Calculated properties

Q: What does SOGGA give for Au$_4$C$_6$Se$_5$S (space group P1, No. 1) (remark: doubtful: it includes the strain energy of another functional's geometry)?
A: The Au$_2$C$_3$S$_3$–Au$_2$C$_3$Se$_3$ mixing energy (P$\bar{1}$ endmembers as reference) is 1.131 meV per atom.